First-principles data

We ran r²SCAN on Si5As6H2 (I-43m) and found that its formation energy is -0.06 eV per atom.
We ran r2SCAN+rVV10 on Ru2GaAl (Fm-3m) and found that its formation energy is -0.52 eV per atom.
When Li2Zr7S9 (P3m1) is calculated with GGA-PBEsol, the formation energy is -1.72 eV per atom.
When zirconium dibromide (P63/mmc) is calculated with r²SCAN, the formation energy is -1.50 eV per atom. In experiments on ZrBr2 (phase not stated), the formation enthalpy is -96.7 kcal/mol (298 K).
When TaNb2Sn (P4/mmm) is calculated with r²SCAN, the formation energy is -0.13 eV per atom.
When SnTaS3 (Pnma) is calculated with r²SCAN, the formation energy is -0.86 eV per atom.
We ran r²SCAN on Be2GeO4 (P21/c) and found that its formation energy is -2.44 eV per atom.
We ran r2SCANh on BaPbTi2O6 (P3m1) and found that its formation energy is -2.97 eV per atom.
When LiTi4N5 (I4/m) is calculated with GGA-PBEsol, the formation energy is -1.73 eV per atom.
When Tl2SrTiS4 (I-42m) is calculated with r2SCAN+rVV10, the formation energy is -1.31 eV per atom.
When BaRh2Ir2Si4 (C2/m) is calculated with SCAN, the formation energy is -0.88 eV per atom.
When AgZnPSe4 (I-4) is calculated with r2SCAN+rVV10, the formation energy is -0.30 eV per atom.
We ran r2SCAN0 on Si3As (C2/m) and found that its formation energy is -0.04 eV per atom.
When KAcTe2 (P63/mmc) is calculated with r2SCAN+rVV10, the formation energy is -1.75 eV per atom.
When CuInHfS3 (Cmcm) is calculated with r²SCAN, the formation energy is -1.11 eV per atom.
We ran HSE06+D3 on ordered InSb0.5As0.5 (P-4m2) and found that its formation energy is -0.18 eV per atom.
We ran HSE on Ca2TiO4 (Fd-3m) and found that its formation energy is -3.13 eV per atom.
We ran r²SCAN on silicon carbide (P42/mnm) and found that its formation energy is -0.22 eV per atom. Experiment gives SiC (cubic, beta, F-43m) a formation enthalpy of -65.3 kJ/mol, or -0.338 eV/atom (298.15 K).
When calcium orthostannate (Pbam) is calculated with HSE, the formation energy is -2.53 eV per atom.
When PbSc2Te3Se (Pnma) is calculated with r²SCAN, the formation energy is -1.23 eV per atom.
We ran r²SCAN on Pa2SnN2 (I4/mmm) and found that its formation energy is -1.55 eV per atom.
We ran r2SCAN+rVV10 on W4Te2Se3S3 (R3m) and found that its formation energy is -0.57 eV per atom.
When Li2Ti4C5 (P-3m1) is calculated with GGA-PBEsol, the formation energy is -0.39 eV per atom.
When Cu5Ta3O10 (C2/m) is calculated with r2SCAN+U, the formation energy is -1.97 eV per atom.